Sc2FePt in P4/mmm
functional: r2SCAN meta-GGA
ħω_p (intraband, unscreened): 5.59 eV
smallest principal Drude plasma energy ħω_p: 4.93 eV
lowest plasmon frequency: 12.73 eV
quasi-static Q_LSPR (−ε_1/ε_2) at 633 nm: 0.25
solar absorptance α_s (opaque): 40 %
visible transmittance T_vis at a film thickness of 10 nm: 35 %

La6Co2Pt in P-31m
functional: r2SCAN+rVV10
bulk modulus: 22 GPa

TaNb6Mo5 in Cmmm
functional: r2SCAN meta-GGA
stiffness coefficient c11: 297 GPa
stiffness coefficient c12: 208 GPa
stiffness coefficient c13: 148 GPa
stiffness coefficient c22: 301 GPa
stiffness coefficient c23: 150 GPa
stiffness coefficient c33: 350 GPa

C12H12N2O2S2 in P-1
functional: r2SCAN+rVV10
energy offset between the first and second valence bands: 0.07 eV

SrNiRuGa2 in I-4m2
functional: r2SCAN meta-GGA
density of states at the Fermi energy: 0.29 per eV per atom

LaPdAuSn in P-3m1
functional: r2SCAN meta-GGA
minimum Pd–Sn interatomic distance: 2.80 angstrom
minimum Au–Sn interatomic distance: 2.91 angstrom
minimum La–Pd interatomic distance: 3.02 angstrom

K2CaCuBr5 in Cmc21
functional: r2SCAN+rVV10
calcium electric field gradient (V_zz): -1.09 ×10²¹ V/m²
Ca-site field-gradient asymmetry parameter: 0.65
Ca quadrupolar coupling constant C_Q (absolute value): 1.08 MHz
max. NQR freq. (Ca): 0.220 MHz
copper electric field gradient (V_zz): 3.67 ×10²¹ V/m²
Cu-site field-gradient asymmetry parameter: 0.44

Nb4CoAs in P4/mcc
functional: r2SCAN meta-GGA
average Bader volume per Nb atom: 16.3 Å³
average Bader volume per Co atom: 14.5 Å³
average Bader volume per As atom: 18.2 Å³

TlCa2PuBr8 in P2/m
functional: r2SCAN+U
net magnetization: 0.14 T

K2YbP4O12 in I-4
functional: r2SCAN meta-GGA
mean net atomic charge of K from Bader analysis: 0.89 e
mean net atomic charge of Yb from Bader analysis: 1.72 e
mean net atomic charge of P from Bader analysis: 3.85 e
mean net atomic charge of O from Bader analysis: -1.57 e

Ho2Al3Si2 in C2/m
functional: r2SCAN meta-GGA
ΔE_f: -0.59 eV atom⁻¹

LaMg2Zn2Sn2 in R-3m
functional: r2SCAN meta-GGA
density of states at the Fermi level with spin-orbit coupling: 0.26 per eV per atom